Pb2SrO2Cl2 in C2/m, no. 12 was studied in r²SCAN + SOC, where its magnitude of the valence-band spin splitting equals 0.00 meV, its valence-band spin-splitting constant equals 0.00 eV Å, its conduction-band spin splitting Δc equals 0.00 meV and its spin-splitting strength α in the conduction band equals 0.00 eV Å.
Within r2SCAN, TiZnSb2O6 in Pm, no. 6 is found to have an effective mass of electrons of 3.90 m₀.
Within r2SCAN, Ag5LaCl8 in I-4, no. 82 is found to have a splitting of the top two valence bands of 0.12 eV.
Sc4AsSeS2 in P2/m, no. 10 was studied in r2SCAN (remark: metallic, and in good metals electrons carry most of the heat), where its K/μ equals 1.62, its longitudinal sound velocity vL equals 6.35 km/s, its transverse sound velocity equals 3.70 km/s, its average elastic wave velocity vm equals 4.10 km/s, its characteristic Debye temperature Θ equals 457 K and its lower limit of lattice thermal conductivity equals 1.1 W/mK.
LaNi4In in Cmmm was studied in r2SCAN, where its average volume per atom equals 16 Å^3/atom.
C11H17ClO3Pd in P-1 was studied in r²SCAN+rVV10, where its average Pd Bader charge equals 0.54 e, its average H Bader charge equals 0.04 e, its average C Bader charge equals 0.25 e, its average O Bader charge equals -1.19 e and its average Cl Bader charge equals -0.51 e.
Within r2SCAN, AgCu3Y4 in Pmmm, no. 47 is found to have a CIE L* of 69, an a* coordinate in CIELAB color space of 3, a CIELAB yellow-blue coordinate b* of 6 and a chroma C* of 7.
YLa3Se4 in Cmmm, no. 65 was studied in r²SCAN+rVV10, where its incompressibility equals 78 GPa.
Within r²SCAN shifted to the HSE06 gap, Sr2YReO6 in P21/c is found to have a computed energy difference ΔE (absorption onset minus band gap) of 0.17 eV, a lowest photon energy with direct absorption coefficient α_dir ≥ 10 μm⁻¹ of 1.60 eV, an α_dir(589 nm) of 1.5 per μm and an ideal solar conversion efficiency of a 0.5 micron thick PV cell without phonon-assisted absorption of 25.5 %.
Ga2Rh3La3 in Cmcm, no. 63 was studied in r2SCAN, where its CIE L* equals 77, its a* coordinate in CIELAB color space equals 1, its CIELAB yellow-blue coordinate b* equals -1 and its chroma C* equals 2.
Within r²SCAN+U, PuNiF6 in R-3, no. 148 is found to have an elastic constant C11 of 36.5 GPa, an elastic constant C12 of -0.6 GPa, an elastic constant C13 of 21.8 GPa, an elastic constant C33 of 79.8 GPa, an elastic constant C44 of 33.8 GPa and an elastic constant C14 of -12.3 GPa.
Fe2TiZr in Fm-3m, no. 225 was studied in r2SCAN, where its magnetic moment on the zirconium atom equals -0.49 Bohr magnetons, its magnetic moment on the titanium atom equals -1.07 Bohr magnetons and its magnetic moment on the iron atom equals 2.03 Bohr magnetons.
Within r²SCAN+rVV10, TbSb2 in Cmce, no. 64 is found to have a plasma frequency ωp of 3.90 eV, an RMS Fermi velocity of 8.07 ×10⁵ m/s, a product of electrical resistivity ρ and carrier mean free path λ of 30.1 ×10⁻¹⁶ Ω m², a lowest plasma frequency ωp of 1.32 eV, a highest plasma frequency ωp in any direction of 5.50 eV and a ρλ along the most favorable axis of 17.0 ×10⁻¹⁶ Ω m².
Cr6W7 in R-3m, no. 166 was studied in r2SCAN, where its nearest-neighbour Cr–Cr distance equals 2.37 Å, its nearest-neighbour W–Cr distance equals 2.53 Å and its nearest-neighbour W–W distance equals 2.56 Å.
Ag4La3Si4 in Immm, no. 71 was studied in r2SCAN, where its incompressibility equals 87 GPa.
Within r2SCAN, Al2PdZr in P4/mmm, no. 123 is found to have a zz component of the Zr electric-field-gradient tensor in its principal axis system of 3.56 ×10²¹ V/m², a η of the EFG at Zr of 0.00, a magnitude of e²qQ/h at the Zr site of 15.1 MHz, a highest NQR transition frequency for Zr of 4.54 MHz, a zz component of the Pd electric-field-gradient tensor in its principal axis system of 0.87 ×10²¹ V/m² and a η of the EFG at Pd of 0.00.